First-principles data

Q: What does hybrid DFT (HSE06) give for the (110) surface of Sr2Ca2In2N (space group I41/amd) (7.3 Å film) (remark: doubtful: it includes the strain energy of another functional's geometry)?
A: The surface energy per unit area is 0.7 J m-2.

Q: What does HISS give for ordered Hf0.5Zr1.5Pd (space group No. 99)?
A: The computed E_gap is 0.0 eV.

Q: What does DFT (LDA) give for the (001) facet of La4GeSb (space group No. 11) (8.6 Å slab) (remark: doubtful: it includes the strain energy of another functional's geometry)?
A: The surface energy per unit area is 1.0 J m-2.

Q: What does hybrid DFT (HSE06) give for a neutral Ga vacancy defect (site 1 of 2) in gallium aluminum arsenide (Ga4Al3As7) (space group No. 5) (28 atoms/cell)?
A: The computed largest gap near EF is 1.503 eV and the computed E_LUMO − E_HOMO is 0.000 eV.

Task: estimate the DFT-PBEsol result for the Hf-Sc-Ru-Ni compound Hf3Sc3Ru4Ni2 (space group No. 139).
Answer: bulk modulus K 169 GPa

Q: What does optB88-vdW give for a vanadium atom occupying a Ti lattice site in ilmenite nickel(II) titanate (space group No. 148) (sublattice concentration 1/8) (remark: not the ground state)?
A: The total spin magnetic moment of the cell is 15 μB and the maximum spin magnetic moment on a single atom is 1.506 μB.

Q: What does r²SCAN+D3(BJ) give for AuGaS2 (space group Ibam)?
A: The electron band mass is 0.26 m_0.

Task: estimate the DFT (r2SCAN) result for a neutral Co vacancy defect in a sheet of cobalt platinum selenide (CoPtSe4) (36 atoms/cell).
Answer: DOS near EF (about ±0.4 eV) 0.482 states/eV per atom

Task: estimate the DFT-PBEsol result for a Pt atom occupying an Ir lattice site in Mg-Sc-Ir-Ni compound MgScIrNi (space group No. 216) (sublattice concentration 1/8).
Answer: DOS near EF (about ±0.4 eV) 0.446 states/eV per atom

Q: What does DFT (r2SCAN) give for the (100) surface of Cs2TlSb (space group Imm2) (11.5 Å film)?
A: The conduction band minimum below the vacuum level is 1.7 eV.

Q: What does MS-PBEl give for a Sn atom occupying a Ta lattice site in Heusler TaCo2Al (sublattice concentration 1/8) (remark: doubtful: it includes the strain energy of another functional's geometry)?
A: The substitution energy E_sub is 1.3 eV.

Task: estimate the TM result for the (010) facet of cadmium mercury sulfide (Cd2HgS3) (space group No. 36) (10.8 Å slab).
Answer: conduction band minimum below the vacuum level 4.6 eV

Task: estimate the rVV10 result for a Sc atom occupying a Ba lattice site (site 2 of 2) in barium zinc oxide (Ba2ZnO3) (space group No. 15) (sublattice concentration 1/8) (remark: doubtful: it includes the strain energy of another functional's geometry).
Answer: substitution energy E_sub 0.5 eV

Q: What does r²SCAN-L give for a Re atom occupying a Si lattice site in fluorite-type nickel disilicide (sublattice concentration 1/32) (remark: doubtful: it includes the strain energy of another functional's geometry)?
A: The substitution energy E_sub is 0.7 eV.

Task: estimate the AM05 result for a Cd atom occupying an In lattice site in mercury indium lead chloride (HgIn2PbCl4) (space group No. 12) (sublattice concentration 1/6).
Answer: substitution energy E_sub 0.7 eV

Task: estimate the r²SCAN+D3(BJ) result for the (111) facet of Cs2PoAt6 (space group No. 225) (13.8 Å slab).
Answer: computed min. direct gap 1.449 eV

Q: What does DFT-PBEsol give for the (101) surface of W3MoCr2 (space group P4/mmm) (8.7 Å film)?
A: The DOS near EF (about ±0.2 eV) is 0.993 states/eV per atom.

Q: What does r²SCAN+D3(BJ) give for Sn4PtS10 (space group C2/m) (remark: doubtful)?
A: The electron band mass is 0.58 m_0.

Task: estimate the hybrid DFT (HSE06) result for the (100) facet of GaAl2AsSb2 (space group No. 119) (4.2 Å slab).
Answer: computed E_gap 1.9 eV

Task: estimate the DFT (r2SCAN) result for an In atom occupying a B lattice site in dinickel boride (Ni2B) (space group No. 140) (sublattice concentration 1/8).
Answer: substitution energy E_sub 4.0 eV

Q: What does sX-LDA give for MgZn5SSe5 (space group No. 6)?
A: The computed largest gap near EF is 2.353 eV and the computed E_LUMO − E_HOMO is 2.353 eV.

Task: estimate the DFT-PBEsol result for a Ga atom occupying a Zn lattice site in zinc metasilicate (ZnSiO3) (space group No. 160) (sublattice concentration 1/7) (remark: doubtful).
Answer: substitution energy E_sub 0.0 eV

Q: What does rVV10 give for As10Te3 (space group No. 166)?
A: The DOS near EF (about ±0.4 eV) is 0.166 states/eV per atom.

Task: estimate the HISS result for the (010) facet of Ni-Ag-Sn compound Ni3AgSn3 (space group No. 8) (4.1 Å slab) (remark: doubtful: it includes the strain energy of another functional's geometry).
Answer: surface energy per unit area 1.1 J m-2